Calculated properties

[r²SCAN] NbLi₂KS₄ (space group No. 121): ΔE_f = -1.4 eV/atom
[r²SCAN] TiSc₂O₅ (space group No. 63): modulus of rigidity = 70 GPa, Young modulus = 185 GPa
[r²SCAN] Ti₂HfO (space group No. 65), (130) face: electron work function = 4.4 eV
[r2SCAN+rVV10] LaTl₂P₂S₇ (space group No. 12): volume = 25 Å3/atom
[r²SCAN] ReVSi₄ (space group No. 181): modulus of rigidity = 166 GPa, Young modulus = 400 GPa
[r²SCAN] TaTi₃N₂ (space group No. 63), single copper impurity atom: enthalpy of solution of Cu = 2.43 eV, Cu solution enthalpy at saturation = 2.45 eV, volume change per Cu solute atom = -3.4 Å^3, change in heat of solution ΔH_sol on going from the elemental reference to saturation = 0.02 eV
[HSE06] LaHfTaO6 (space group P312): calculated E_g^dir = 6.01 eV
[r2SCAN+rVV10] TaBiKCs₄O₃ (space group No. 36): average surface energy γ_avg of the Wulff particle = 0.22 J m⁻², Wulff area ratio A_{hkl}/A_total for the dominant form = 40 %, equilibrium morphology flatness = 1.03, elongation of the equilibrium morphology = 1.46, 5 nm particle formation energy = -1.530 eV/atom
[r²SCAN] In₂Mn₆O₉ (space group No. 162): bulk modulus B = 140 GPa
[r2SCAN+rVV10] Ba₅Ge₅N₂ (space group No. 44): magnetic moment per atom = 0.0 μB/atom
[r²SCAN] CsCl-type OsHf: ΔE_f = -0.8 eV/atom [measured: formation enthalpy -93.4 kJ/mol]
[PBEsol] VNi2Be (space group P63/mmc): calculated electronic band gap = 0.0 eV
[HSE06] Nb₃GaO₉ (space group No. 26): calculated electronic band gap = 4.1 eV
[r²SCAN] Hf3Ni3Sb4 (space group I-43d): ΔE_f = -0.6 eV/atom
[r²SCAN] Al₃Cu₂Pd (space group No. 164): bulk modulus B = 150 GPa
[r²SCAN] Ti2OsIr2Ge2 (space group F-43m), (331) surface (remark: may be polar): surface energy = 2.1 J m⁻²
[r2SCAN+rVV10] Sc₆Cs₂Se₆S₃ (space group No. 162), (0001) face: surface energy = 0.3 J m⁻²
[r²SCAN] Al₃Zn₂CuO₈ (space group No. 166), neutral vacancy on the O sublattice, oxygen chemical potential at its upper limit: defect formation enthalpy ΔH_f = 3.4 eV
[r2SCANh] Sn₇Sr₈TeO₂₄ (space group No. 2): ΔE_f = -2.4 eV/atom
[r2SCAN+rVV10] WTa₂Te (space group No. 129): magnetic moment per atom = 0.0 μB/atom
[r2SCAN+rVV10] Rh₂CdS₄ (space group No. 227): magnetic moment per atom = 0.0 μB/atom
[HSE06] In₃CdMgCu₃Si₄S₁₆ (space group No. 7): calculated electronic band gap = 2.7 eV
[r²SCAN] GaZnPS (space group No. 31): volume = 20 Å3/atom
[DD-r2SCANH with spin-orbit coupling] AlZn₂CuTe₄ (space group No. 121): energy by which the lowest direct gap exceeds the band gap with the DD-r2SCANH functional = 0.00 eV